Simulation summary

compound; symmetry; system; method; remark; result
2H-molybdenum(IV) telluride; -; Ru substituting for Mo (RuMo), chemical potentials referenced to the elemental phases; HSE; "a lower state may be missing; a hybrid suits this metal reservoir poorly; not checked against measurements"; formation energy with Fermi level at valence band top (charge -1) 1.67 eV
low quartz (silicon(IV) oxide); -; P substituting for Si (PSi), best-case growth conditions for incorporation, μ_P = 0 eV and μ_Si = -2.63 eV with the elemental standard states as zero; r2SCAN with HSE06 band edges; not checked against measurements; "formation energy with Fermi level at valence band top (charge +1) -3.66 eV; formation energy with Fermi level at valence band top (charge 0) 2.69 eV; formation energy with Fermi level at valence band top (charge -1) 8.18 eV; formation energy with Fermi level in mid gap 0.24 eV"
orthorhombic strontium bismuth tantalum oxide; Cmc2_1; Ga substituting for Bi (GaBi), chemical potentials referenced to the elemental phases; HSE; "a lower state may be missing; not checked against measurements"; formation energy with Fermi level at valence band top (charge -2) 6.58 eV
ZrO2; Pca21; Pd on Zr's site, in the growth that favours it most, with chemical potentials relative to the elements of -0.08 eV for Pd and -8.99 eV for Zr; r2SCAN with HSE06 band edges; "a lower state may be missing; not checked against measurements"; formation energy with Fermi level at valence band top (charge +2) 0.73 eV
α-Al2O3; R-3c; Bi on Al's site, with the pure elements as reservoirs; HSE; not checked against measurements; formation energy with Fermi level at valence band top (charge -2) 23.34 eV
3C-SiC; F-43m; Ag on C's site, in the growth that favours it most, with chemical potentials relative to the elements of 0 eV for Ag and -0.59 eV for C; r2SCAN with HSE06 band edges; "not converged with the cell's size; an unsure finite-size correction; not checked against measurements"; formation energy with Fermi level at valence band top (charge +3) 2.59 eV
h-BN; P63/mmc; interstitial Co, in the growth that favours it most, with chemical potentials relative to the elements of 0 eV for Co; r2SCAN+rVV10 with HSE06 band edges; "a lower state may be missing; an unsure finite-size correction; not checked against measurements"; formation energy with Fermi level at valence band top (charge +2) 0.15 eV
β-Si3N4; P63/m; C on Si's site, in the growth that favours it most, with chemical potentials relative to the elements of 0 eV for C and -1.6 eV for Si; r2SCAN with HSE06 band edges + a polaron self-interaction correction; not checked against measurements; formation energy with Fermi level at valence band top (charge +1) 3.97 eV
cubic aluminum monophosphide; -; Si in an interstitial position (Si(i)), chemical potentials referenced to the elemental phases; HSE; "a lower state may be missing; the guest may have taken a host atom's site; not checked against measurements"; formation energy with Fermi level at valence band top (charge +4) 0.44 eV
tetraboron carbide; Cm; P substituting for C (PC), Wyckoff 2a site with 6 B neighbours, mean distance 1.74 Å, under the most favourable growth conditions, Δμ_P = -1.33 eV and Δμ_C = 0 eV relative to the elemental phases; r2SCAN with HSE06 band edges; not checked against measurements; "formation energy with Fermi level at valence band top (charge +1) 0.67 eV; formation energy with Fermi level at valence band top (charge 0) 3.90 eV; formation energy with Fermi level at valence band top (charge -1) 6.80 eV; formation energy with Fermi level at valence band top (charge -2) 10.92 eV; formation energy with Fermi level in mid gap 2.57 eV"
gallium monoarsenide; -; W in an interstitial position (W(i)), at the chemical-potential limit giving the lowest formation energy, Δμ(W) = 0 eV (elemental reference); r2SCAN with HSE06 band edges; "a lower state may be missing; not checked against measurements"; "formation energy with Fermi level at valence band top (charge +2) 3.94 eV; formation energy with Fermi level at valence band top (charge +1) 4.34 eV; formation energy with Fermi level at valence band top (charge 0) 5.17 eV; formation energy with Fermi level in mid gap 5.01 eV"
germanium; -; substitutional Sb atom (SbGe), best-case growth conditions for incorporation, μ_Sb = 0 eV and μ_Ge = 0 eV with the elemental standard states as zero; r2SCAN with HSE06 band edges + a hydrogenic model with r2SCAN's band mass; "an unsure finite-size correction; not checked against measurements"; formation energy with Fermi level at valence band top (charge 0) 1.09 eV
zincblende GeSi; -; C in an interstitial position (C(i)), at the chemical-potential limit giving the lowest formation energy, Δμ(C) = -0.59 eV (elemental reference); r2SCAN with HSE06 band edges; "a lower state may be missing; not checked against measurements"; "formation energy with Fermi level at valence band top (charge +1) 4.21 eV; formation energy with Fermi level at valence band top (charge 0) 4.57 eV; formation energy with Fermi level at valence band top (charge -1) 5.45 eV; formation energy with Fermi level at valence band top (charge -2) 6.69 eV; formation energy with Fermi level in mid gap 4.57 eV"
monoclinic hafnium(IV) oxide; P2_1/c; Cr substituting for Hf (CrHf), chemical potentials referenced to the elemental phases; HSE; "a hybrid suits this metal reservoir poorly; not checked against measurements"; formation energy with Fermi level at valence band top (charge -2) 12.39 eV
anatase (titanium(IV) oxide); -; Pd in an interstitial position (Pd(i)), at the chemical-potential limit giving the lowest formation energy, Δμ(Pd) = 0 eV (elemental reference); r2SCAN with HSE06 band edges; "a lower state may be missing; not checked against measurements"; "formation energy with Fermi level at valence band top (charge +3) -4.19 eV; formation energy with Fermi level at valence band top (charge +2) -3.12 eV; formation energy with Fermi level at valence band top (charge +1) -0.23 eV; formation energy with Fermi level at valence band top (charge 0) 2.98 eV; formation energy with Fermi level in mid gap 0.51 eV"
indium monoantimonide; -; H in an interstitial position (H(i)), at the chemical-potential limit giving the lowest formation energy, Δμ(H) = -0.71 eV (elemental reference); r2SCAN+rVV10 with HSE06 band edges; "an unsure finite-size correction; not checked against measurements"; "formation energy with Fermi level at valence band top (charge +1) 1.40 eV; formation energy with Fermi level at valence band top (charge -1) 2.60 eV; formation energy with Fermi level in mid gap 1.58 eV"
HfZrO4; Cmmm; Mg on Hf's site, in the growth that favours it most, with chemical potentials relative to the elements of -4.85 eV for Mg and -9.21 eV for Hf; r2SCAN with HSE06 band edges; "the host itself is unstable; the chemical potentials are unsure; not checked against measurements"; "formation energy with Fermi level at valence band top (charge 0) 3.92 eV; formation energy with Fermi level at valence band top (charge -2) 5.08 eV; formation energy with Fermi level in mid gap -0.21 eV"
tetragonal PbTiO3; P4mm; interstitial Cr, in the growth that favours it most, with chemical potentials relative to the elements of -2.1 eV for Cr; r2SCAN with HSE06 band edges; "a lower state may be missing; not checked against measurements"; "formation energy with Fermi level at valence band top (charge +3) -2.08 eV; formation energy with Fermi level at valence band top (charge +2) -1.16 eV; formation energy with Fermi level at valence band top (charge +1) 1.84 eV; formation energy with Fermi level in mid gap 1.89 eV"
gallium mononitride; -; Fe substituting for Ga (FeGa), best-case growth conditions for incorporation, μ_Fe = -0.09 eV and μ_Ga = -0.27 eV with the elemental standard states as zero; r2SCAN with HSE06 band edges; "the defect may not keep this charge in a larger cell; not checked against measurements"; formation energy with Fermi level at valence band top (charge +3) 1.03 eV
B-diniobium pentoxide; -; Ru substituting for Nb (RuNb), chemical potentials referenced to the elemental phases; HSE; "a hybrid suits this metal reservoir poorly; not checked against measurements"; "formation energy with Fermi level at valence band top (charge -1) 9.43 eV; formation energy with Fermi level at valence band top (charge -2) 12.37 eV; formation energy with Fermi level at valence band top (charge -3) 15.99 eV"
disilicon dinitride oxide; Cmc2_1; Sn substituting for Si (SnSi), best-case growth conditions for incorporation, μ_Sn = 0 eV and μ_Si = -1.69 eV with the elemental standard states as zero; r2SCAN with HSE06 band edges; "not converged with the cell's size; an unsure finite-size correction; not checked against measurements"; "formation energy with Fermi level at valence band top (charge -3) 19.18 eV; formation energy with Fermi level at valence band top (charge -4) 25.87 eV"
hafnium(IV) silicate; I4_1/amd; As substituting for Hf (AsHf), best-case growth conditions for incorporation, μ_As = -1.11 eV and μ_Hf = -8.91 eV with the elemental standard states as zero; r2SCAN with HSE06 band edges; not checked against measurements; "formation energy with Fermi level at valence band top (charge +1) 1.77 eV; formation energy with Fermi level at valence band top (charge -1) 5.51 eV; formation energy with Fermi level at valence band top (charge -2) 11.60 eV; formation energy with Fermi level at valence band top (charge -3) 18.00 eV; formation energy with Fermi level in mid gap 1.89 eV"
indium mononitride; -; H substituting for N (HN), μ_H − μ_H(elemental) = -0.71 eV, μ_N − μ_N(elemental) = -0.2 eV; r2SCAN with HSE06 band edges; "an unsure finite-size correction; not checked against measurements"; "formation energy with Fermi level at valence band top (charge +2) -0.26 eV; formation energy with Fermi level in mid gap 0.42 eV"
magnesium monoxide; -; Co in an interstitial position (Co(i)), at the chemical-potential limit giving the lowest formation energy, Δμ(Co) = 0 eV (elemental reference); r2SCAN with HSE06 band edges; "a lower state may be missing; an unsure finite-size correction; not checked against measurements"; formation energy with Fermi level at valence band top (charge +3) 1.06 eV